Simulation summary

r2SCAN molecular dynamics gives the recoil ejection of W from the surface of clean W(110) + 4.7 Cl/nm² (out-of-plane outward kick to W, recoil energy 13.31 eV, surface bonds 10 W-W and 2 W-Cl, 1.83 Å below the highest atom, 0.85 nm² cell, T 0 K, one MD run) a magnetic moment within the W's atomic spheres (at 15.08 fs) of 0.00 μB, a magnetic moment within the W's atomic spheres (at 31.74 fs) of 1.16 μB, a magnetic moment within the W's atomic spheres (at 47.96 fs) of 2.29 μB, a magnetic moment within the W's atomic spheres (at 70.16 fs) of 3.42 μB, a magnetic moment within the W's atomic spheres (at 95.94 fs) of 3.92 μB and a magnetic moment within the W's atomic spheres (at 122.73 fs) of 4.18 μB.